## ordered Hf₀.₅Zr₀.₅O₂ (#7), V_Zr-Ta_Hf associate, ordered alloy phase
HSE results
remark: Ta_Hf–v_Zr(+1) can rearrange into a lower defect; the host may rearrange around Ta_Hf–v_Zr(+1); Ta_Hf–v_Zr can rearrange into a lower defect; v_Zr(0) can rearrange into a lower defect; the host may rearrange around v_Zr(0); v_Zr can rearrange into a lower defect
binding energy E_b (Fermi level at the host's own trapped hole's level, isolated defects minus complex): 0.30 eV

## Ag₂GeTe₃ (100) surface (#36), outermost layer AgTe, subsurface GeTe, from the bulk band edges
HSE results
valence band maximum below the vacuum level: 5.16 eV

## Cd₃O₂S (#9), point defect N_O, on the 4a site, fractional coordinates 0.41, 0.26, 0.64
HSE results
remark: further charges may be stable
E(0/+) - E_VBM: 0.03 eV
donor ionization energy (0/+): 1.11 eV

## bulk 2H-tungsten(IV) sulfide (#194), interstitial Ru (Ruᵢ) diffusion, neutral, unpaired electrons: 2
HSE results
migration energy for two-dimensional diffusion in the (0 0 1) plane: 0.87 eV

## Ni₀.₅Zn₀.₅TiO₃ (#148), random solid solution
r²SCAN+U results
heat of formation: -2.57 eV per atom

## Ca2CoReO6 (P21/c)
r²SCAN results
calculated direct gap E_g^dir: 0.29 eV
bandgap calculated with spin–orbit coupling (SOC): 0.09 eV

## SrVO₃ (#11), neutral point defect v_O, lattice site 2e, (x, y, z) = (0.52, 0.25, 0.12), at the O-rich chemical potential
r²SCAN+U results
change in total magnetization: 0.0 Bohr magnetons

## AgAuO₂ (#14), point defect Au_Ag, μ_i fixed by the host's decomposition phases
r²SCAN with HSE06 band edges results
remark: further charges may be stable
E_form at the VBM (q = 0): 0.46 eV

## ordered Mg₀.₂Cd₀.₈S (132) surface (#82), outermost layer MgCd₄S₅, subsurface MgCd₄S₅, from the bulk band edges
r²SCAN+rVV10 results
EA: 4.39 eV

## Sr₈RhSi₂O₁₄ (201̄) surface (#5), outermost layer O, subsurface SiO, from the bulk band edges
HSE results
valence band maximum below the vacuum level: 5.67 eV

## In₂Si₁.₃Ge₀.₇O₇ (#12), random solid solution
r²SCAN results
average Si–O bond length: 1.63 Å
average Ge–O bond length: 1.74 Å

## ordered Ga₀.₅Al₀.₅Sb (#160), vanadium dopant on a Ga site
r²SCAN+rVV10 with HSE06 band edges results
acceptor ionization energy (-/0): 0.83 eV
E_CBM - E(-/0): 0.22 eV